## monoclinic SnGe5SSe5 (Pm), neutral antisite sulfur on the germanium sublattice (SGe) (site 3 of 5), 24-atom simulation cell, with respect to the elemental phases
r2SCAN results
E_f: 1.34 eV

## hexagonal lanthanum yttrium oxide (LaYO3) (P-6m2), neutral vacancy on the yttrium sublattice (VY), 45-atom simulation cell, with respect to the elemental phases
PET-OMat-S (machine-learned potential) results
E_f: 11.08 eV

## Y3Pd2Zn (P-3m1), neutral Y vacancy (next to 4 Pd and 4 Zn), 36-atom cell, from the pure elements
optB88-vdW results
remark: doubtful: it includes the strain energy of another functional's geometry
E_f: 1.88 eV

## Mg2FeCo3 (R-3m), neutral Co-on-Fe antisite, 24-atom cell, from the pure elements
PBEsol results
E_f: -0.10 eV

## tetragonal Y2Pd4Ga3Ge (P-4m2), neutral antisite yttrium on the palladium sublattice (YPd) (site 1 of 3), 30-atom simulation cell, with respect to the elemental phases
PBEsol results
E_f: 1.38 eV

## LiZnCl3 (C2/m), neutral Zn vacancy, 30-atom cell, from the pure elements
r²SCAN+D4 results
remark: doubtful: it includes the strain energy of another functional's geometry
E_f: 5.87 eV

## cubic YbHg (Pm-3m), neutral interstitial mercury (Hg(i)), Yb-rich limit, 32-atom supercell
r²SCAN+D4 results
remark: doubtful: it includes the strain energy of another functional's geometry
E_f: 3.36 eV

## orthorhombic SnIn2GeP4 (Fmm2), neutral vacancy on the germanium sublattice (VGe), 32-atom simulation cell, with respect to the elemental phases
HSE06 results
remark: doubtful: it includes the strain energy of another functional's geometry
E_f: 0.99 eV

## hexagonal Mg14YSn (P-6m2), neutral hydrogen at an interstitial site (H(i)), 32-atom simulation cell, with respect to the elemental phases
rMS-RPBEl results
remark: doubtful: it includes the strain energy of another functional's geometry
E_f: -0.20 eV

## Mg3ScZr2 (C2/m), neutral Mg vacancy (next to 6 Mg, 4 Sc and 2 Zr), 36-atom cell, from the pure elements
HSE06 results
remark: doubtful: it includes the strain energy of another functional's geometry
E_f: 1.69 eV

## orthorhombic MgZn3Si2O8 (Imm2), neutral vacancy on the zinc sublattice (VZn) (4-fold site), 28-atom simulation cell, with respect to the elemental phases
PBEsol results
E_f: 4.81 eV

## triclinic Cu2ZnSiSSe3 (P1), neutral antisite copper on the selenium sublattice (CuSe) (site 2 of 2), 40-atom simulation cell, with respect to the elemental phases
r²SCAN+SOC results
remark: doubtful: it includes the strain energy of another functional's geometry
E_f: 3.42 eV